DFT results

tetragonal Sr₂HfTiO₆ in I4/m, tetragonal by DFT-PBE => V/N 13.1 Å³/atom
hexagonal WMoO₄ in P-6m2, hexagonal by r²SCAN+rVV10 => electron effective mass m* 0.63 mₑ
Cu2ZnGeTe4 in I-4 by hybrid DFT (HSE06) => calculated Eg^dir 0.688 eV
orthorhombic HfTiSi₄ in Amm2, orthorhombic, -3% biaxial strain in the (001) plane by WC => average DOS within approximately ±0.2 eV of the Fermi level 0.237 states/eV per atom